Y3Sc2In3N8 [Cm], neutral N vacancy (site 8 of 8), 32-atom cell, from the pure elements by optB88-vdW (remark: doubtful: it includes the strain energy of another functional's geometry) => E_form 3.06 eV
Ti5TaO12 [C2/m, no. 12], neutral V_Ti defect (site 3 of 3), 36-atom cell, from the pure elements by MACE-MPA-0 (machine-learned potential) => E_form 8.16 eV
strontium orthogermanate [I4/mmm, no. 139], neutral H_i defect, 35-atom cell, from the pure elements by rev-vdW-DF2 (remark: doubtful: it includes the strain energy of another functional's geometry) => E_form 2.15 eV
RuCrTa2 [Fm-3m, no. 225], neutral V_Ru defect, 32-atom cell, from the pure elements by PBEsol => E_form 2.86 eV
Al3IrMg2 [P63/mmc, no. 194], neutral Al_Mg defect, 36-atom cell, from the pure elements by HSE06 (remark: doubtful: it includes the strain energy of another functional's geometry) => E_form 0.44 eV
Zn3AuMg2 [Fmmm, no. 69], neutral Au_Mg defect (next to 2 Au, 2 Mg and 10 Zn), 36-atom cell, from the pure elements by MACE-MPA-0 (machine-learned potential) => E_form 0.09 eV
MoW2N3 [C2, no. 5], neutral V_N defect, 36-atom cell, from the pure elements by BEEF-vdW (remark: doubtful: it includes the strain energy of another functional's geometry) => E_form -0.28 eV
Zr3S [P1, no. 1], neutral Ar_i defect, 32-atom cell, S-rich by PBEsol => E_form 6.51 eV